According to GLLB-SC, Ti3N4 (space group C2/m) has a CBM effective mass of 0.79 m₀.

At the HSE06 level, Ge2MgPtSr (space group I-4m2) (+1.5% equibiaxial strain in (001)) (remark: without LO-TO splitting) shows a highest optical phonon frequency at Γ of 281 1/cm.